Computed values

Formula	Space group	System	Theory	Remark	Result
orthorhombic Ti3MoPt	Cmcm, no. 63	-	SevenNet-0 (machine-learned potential)	-	average volume per atom 15.8 A^3/atom
tetragonal Sc8Ta	I4/mmm, no. 139	-	DFT-r2SCAN	-	density of states within about 0.2 eV of the Fermi energy 1.391 states/eV per atom
MgMnPd6	I4mm	(100) surface, 9.7 Å film	AM05	-	net spin moment 0.59 μ_B/atom
orthorhombic Sr3SSe2	Immm, no. 71	(010) face, 9.2 Å film	v2-sregTM	-	E_vac − E_CBM 2.13 eV
YZnFeO6	P312	-	DFT-r2SCAN	doubtful	density of states within about 0.4 eV of the Fermi energy 0.720 states/eV per atom; spin polarization near the Fermi level -2.19 %; ΔH_mix relative to YZn2O6 (P-31m) and YFe2O6 (P-31m) -73.69 meV per atom
stannite Cu2ZnGeSe4	I-42m, no. 121	Ge-site Ir (Ir(Ge)), 1 in 4	MACE-MPA-0 (machine-learned potential)	-	substitutional energy 1.67 eV
tetragonal NaAgGa2Se4	I-4, no. 82	-	SOGGA	doubtful	εs 10.2
rhombohedral SrTl2O2	R-3m, no. 166	freestanding sheet, 1 layer	r2SCAN+D4	-	E_f -1.61 eV atom⁻¹
orthorhombic GeSi4O10	F222, no. 22	neutral O vacancy defect (Vac(O)) (site 2 of 3), 30-atom cell	GW (G₀W₀@r2SCAN)	-	calculated widest gap in the density of states around EF 8.555 eV; calculated energy gap between occupied and unoccupied states 8.555 eV
GeSi5C2	P3m1	P substituting for C (next to 4 Si), 1 in 8	GFN1-xTB (tight binding)	-	density of states within about 0.4 eV of the Fermi energy 0.206 states/eV per atom
trigonal PdNi3In6	P3m1, no. 156	(11-20) face, 4.4 Å film	DFT-PBEsol	-	surface energy γ 1.05 J/m^2
triclinic PdGe3P2	P1, no. 1	-	HISS	-	density of states within about 0.4 eV of the Fermi energy 0.062 states/eV per atom
rhombohedral NiCu8Ga6	R-3, no. 148	-	DFT-r2SCAN	-	density of states within about 0.4 eV of the Fermi energy 0.301 states/eV per atom
orthorhombic Cu3AsTe4	Pmn21, no. 31	As-site Al (Al(As)), 1 in 4	DFT-HSE06	-	substitutional energy -1.27 eV
tetragonal Pd7InSb2	I4/mmm, no. 139	-	PET-MAD-S 1.6 (machine-learned potential)	-	elastic stiffness constant C44 58.45 GPa; Poisson's ratio (Voigt–Reuss–Hill average) 0.368; aggregate compressional wave velocity VP 4.141 km/s; S-wave velocity of the polycrystalline material 1.895 km/s; Debye temperature derived from elastic moduli 242.8 K
trigonal NiCuIn3	P3m1, no. 156	In-site Ge (Ge(In)) (next to 3 Cu, 6 In and 2 Ni), 1 in 18	DFT-r2SCAN	-	substitutional energy 0.63 eV
tetragonal MgPt5Ga	P4/mmm, no. 123	Ga-site As (As(Ga)), 1 in 4	DFT-PBEsol	-	substitutional energy -0.18 eV
monoclinic WSb2S	C2/m, no. 12	(010) face, 4.8 Å film	DFT (LDA)	-	E_vac − E_CBM 3.99 eV
ScPdNiGa	F-43m	Ta substituting for Sc, 1 in 8	DFT-HSE06	-	density of states within about 0.4 eV of the Fermi energy 0.427 states/eV per atom
Nb6SnS8	P-3	I substituting for S (6-fold site), 1 in 16	DFT-HSE06	-	density of states within about 0.4 eV of the Fermi energy 0.190 states/eV per atom
VWGe4	P4/mmm	(110) surface, 6.9 Å film	DFT-r2SCAN	-	density of states within about 0.2 eV of the Fermi energy 0.602 states/eV per atom; spin polarization near the Fermi level -6.41 %; largest atomic spin magnetic moment 2.196 μB
tetragonal Fr2LuAgBr6	I4/mmm, no. 139	Br-site S (S(Br)), 1 in 18	DFT-HSE06	-	calculated widest gap in the density of states around EF 3.382 eV; calculated energy gap between occupied and unoccupied states 0.000 eV; total magnetic moment per cell 1 μB; largest atomic spin magnetic moment 0.642 μB
tetragonal Mg2Ga9Al	P4/mmm, no. 123	-	GAM	-	density of states within about 0.4 eV of the Fermi energy 0.385 states/eV per atom
CaMo6S8	R-3	Te substituting for S (next to 1 Ca and 3 Mo), 1 in 16	DFT-PBEsol	doubtful: the average over energy may be far from the value at the Fermi level itself, and can even change the other way	density of states within about 0.4 eV of the Fermi energy 0.508 states/eV per atom